Simulation summary

Rb2CuVS4 in Fddd, (010) surface, 6.6 Å thick by HSE06 -> ionization energy 4.83 eV
ordered AlP0.25As0.75 in P3m1, (11-20) surface, 9.9 Å thick by HISS -> ionization energy 6.26 eV
FrAuI2Cl in I4/mmm, (100) surface, 4.1 Å thick by PBEsol -> ionization energy 5.48 eV
Ba2PN3 in Cmcm, (110) surface, 16.4 Å film by HSE06 -> ionization energy 2.82 eV
Mg2CdSe3 in Cc, (010) surface, 6.3 Å thick by HSE06 -> ionization energy 6.52 eV
InAl3As3Sb in P3m1, (11-20) surface, 4.2 Å thick by r2SCAN -> ionization energy 5.70 eV
PbAl2ZrO6 in P-3m1, (11-20) surface, 3.4 Å thick by HISS+SOC -> ionization energy 6.14 eV
RbAu2AsS4 in I222, (010) surface, 11.8 Å thick by GAM -> ionization energy 5.79 eV
alpha-MgCl2 in R-3m, two-dimensional crystal, thickness of 4 layers by HSE06+D3 -> ionization energy 9.09 eV
CuAlSe2 in P42/m, (101) surface, 12.5 Å thick by HSE12 -> ionization energy 6.78 eV
Pb3SnSe2Te2 in Cm, (010) surface, 11.0 Å thick by HSE06 -> ionization energy 4.73 eV
CdPo in F-43m, (110) surface, 14.2 Å thick by LDA -> ionization energy 5.07 eV